Calculated properties

* HfTiSe₂Te₂ [P-3m1, no. 164]: r2SCAN+D3(BJ) density of states within about 0.2 eV of the Fermi level 0.408 states/eV per atom
* CaLu₂AlO [P4/mmm, no. 123]: r2SCAN density of states within about 0.2 eV of the Fermi level 0.433 states/eV per atom, Drude plasma energy (mean over directions) 3.513 eV, Drude plasma energy (in the basal plane) 3.514 eV, Drude plasma energy (along c) 3.512 eV, resistivity times mean free path, ρλ (mean over directions) 18.90 10⁻¹⁶ Ω m², resistivity times mean free path, ρλ (in the basal plane) 18.05 10⁻¹⁶ Ω m²
* LaSc2Ga2 [I4/mmm]: AM05 density of states within about 0.2 eV of the Fermi level 0.834 states/eV per atom
* Ta₂VCo₂Ni [C2/m, no. 12]: PBEsol+SOC density of states within about 0.2 eV of the Fermi level 1.114 states/eV per atom
* LaNi₂B₂C [I4/mmm, no. 139], fixed LaIr₂B₂C cell: HSE06 density of states within about 0.2 eV of the Fermi level 0.316 states/eV per atom
* TiIrGe [P-6m2, no. 187]: HSE06 density of states within about 0.2 eV of the Fermi level 0.493 states/eV per atom, mean Fermi velocity 5.687 10⁵ m/s
* CoAl3 [P4/mmm], on the lattice of TiAl3: HISS density of states within about 0.2 eV of the Fermi level 0.243 states/eV per atom, mean Fermi velocity 10.14 10⁵ m/s
* SrCu2Zn [R-3m]: PBEsol density of states within about 0.2 eV of the Fermi level 0.445 states/eV per atom, mean Fermi velocity 7.119 10⁵ m/s, shear modulus (Hill average) 25.42 GPa, Young's modulus (Hill average) 66.38 GPa, elastic constant C11 131.5 GPa, elastic constant C12 57.06 GPa
* SrSi [R-3m, no. 166]: r2SCAN+D3(BJ) density of states within about 0.2 eV of the Fermi level 0.590 states/eV per atom, mean Fermi velocity 4.971 10⁵ m/s
* Pb₂BiNbO₆ [P4/mmm, no. 123]: r2SCAN density of states within about 0.2 eV of the Fermi level 0.182 states/eV per atom
* CdAgZn [P-6m2]: AM05 density of states within about 0.2 eV of the Fermi level 0.222 states/eV per atom, mean Fermi velocity 11.90 10⁵ m/s
* TiTa₃ [Cmcm, no. 63]: HSE06 density of states within about 0.2 eV of the Fermi level 1.238 states/eV per atom